compound, system, method, remark, result
"hydrogenated amorphous silicon carbide (a-SiC:H, 42 at.% H, Si40C44H60 cell)", "reaction Si-H + HCl → Si-Cl + H2 of one molecule with one Si-H bond, at one 1.48 Å bond picked as typical, with the attacked Si bonded to H at 1.48, C at 1.92, C at 1.93 and C at 2.03 Å, and the leaving H to 1 Si", r²SCAN+rVV10, the glass is a bond-switching model, "ZPE(pre-reaction complex) − ZPE(free molecule) − ZPE(empty glass) 0.06 eV; zero-point energy (ZPE) contribution to the transition state energy, referenced to the isolated molecule and the empty glass 0.00 eV; ΔZPE of reaction (free gas + empty glass → reacted glass + gas-phase by-product) -0.10 eV"
Σ31 (651)[-111] symmetric tilt grain boundary in CsCl-type IrAl, -, RPBE, not checked against measurements, grain boundary formation energy 1.084 J/m2